crystal, symmetry, system, method, remark, result
gas-phase DI process e⁻ + SiCl(SH) → 2e⁻ + SiCl⁺ + SH, -, -, PBE0-D3(BJ)//ωB97X-D3(BJ), not checked against measurements, thermochemical reaction threshold ΔE(0 K) 11.07 eV
"methylated amorphous SiO2 (a model of SiOCH), with 2.8 Si-CH3 and 1.4 OH per nm², carrying the product of O-H* + Ru(dmbd)(CO)3 → O-Ru(CO)3(dmbd·H)*", -, "reaction Ru(CO)3(dmbd·H)* + H2 → RuH(CO)3* + dmbd·H2, 1.45 nm² supercell", optB88-vdW//r2SCAN+rVV10, not checked against measurements; one patch of a glass that a learned potential made; the slab may have a lower form, "ΔE, separated reactants → adsorbed products 0.08 eV; reaction energy to the fully separated products, referenced to the separated reactants 1.04 eV; energy cost of desorbing the volatile by-product 0.96 eV"
"Mg:Hf0.5Zr0.5O2 in the antipolar Pbca phase, 3.12 cation% Mg, with compensating V_O on 1.56% of O sites", -, "coherent with the (111) plane of the polar phase at -2% biaxial strain, in its own most stable orientation, one SQS supercell (Zr16Hf15MgO63)", r2SCAN+rVV10, -, ECN(Mg) 5.8; mean bond length around Mg 2.106 Å; ECN(Hf) 6.7; mean bond length around Hf 2.115 Å; ECN(Zr) 6.8; mean bond length around Zr 2.136 Å
alpha-titanium, P6_3/mmc, substitutional Ga, r²SCAN, the same calculation in PBEsol missed its lab check, V_rel -3.8 Å³; rate of change of formation energy with (001) in-plane biaxial tensile strain 51 meV/%; strain derivative of the defect formation energy under uniaxial tension along [100] 16 meV/%
PH2 adsorbed on Al/Rh-terminated RhAl(110), -, -, rev-vdW-DF2, -, shortest P–Rh bond length between adsorbate and surface 2.33 Å; shortest P–Al bond length between adsorbate and surface 2.91 Å; intramolecular P–H bond length of the adsorbed species 1.43 Å
RuO(OH)2 + O⁺ + 2e⁻ channel in the electron ionization of gas-phase RuO2(OH)2, -, -, ωB97M-V//ωB97X-D3(BJ), not checked against measurements; a ground state's spin is unsure, thermochemical reaction threshold ΔE(0 K) 17.59 eV
gas-phase dissociative attachment (e + FeF2(CO)2 → CO + FeF2(CO)⁻), -, -, B2GP-PLYP-D3(BJ)//ωB97X-D3(BJ), not checked against measurements, thermochemical reaction threshold ΔE(0 K) -0.82 eV
H interstitial in an amorphous In-Ga mixed oxide (In:Ga = 3:1 by moles of metal), -, 180-atom model no. 6, HISS + transition-state theory with r2SCAN prefactors, "a learned potential made the glass; the activation energy is too high, to judge by measurements; the highest saddle's energy is only estimated", "log₁₀ D_q (cm² s⁻¹), q = +1, at 100 °C -15.8; log₁₀ D_q (cm² s⁻¹), q = +1, at 200 °C -12.9; log₁₀ D_q (cm² s⁻¹), q = +1, at 300 °C -11.0; log₁₀ D_q (cm² s⁻¹), q = +1, at 400 °C -9.6"
melt-quenched amorphous InGaZnO4 (quench rate 3 K/ps), -, "O atom (bonded to 2 In and 2 Ga at 1.94 to 2.31 Å), defect-free, melt-quenched sample 1", r²SCAN, such values missed their lab check; a learned potential made the glass, ¹⁷O quadrupole coupling constant (C_Q) 4.21 MHz; electric-field-gradient (EFG) asymmetry η 0.07
"ZnO:Se (wurtzite, 8.33% of anion sites substituted)", -, "supercell of Zn48O44Se4, σ_ij = 0 for all components", DFT-LDA, not checked against measurements, lattice parameter a 3.244 Å; lattice parameter c 5.248 Å
cyclo[C(CCH)CHCH(O)CHCH]* → cyclo[C(CC)CHCH(O)CHCH]* + H* on Ru(10-11), -, -, optB88-vdW//rev-vdW-DF2, the same calculation in rev-vdW-DF2 missed its lab check, forward activation barrier from the adsorbed reactant 0.76 eV
substitutional molybdenum on an zirconium site in a-Ni50Zr50, -, averaged over sites, RPBE on r2SCAN geometries, the same calculation in r2SCAN missed its lab check; a learned potential made the glass; only 1 site gave a value; sites were chosen for an easy hop of the host's atom, "ΔE_a vs Zr self-diffusion, vacancy hop (barrier difference − binding) 0.89 eV"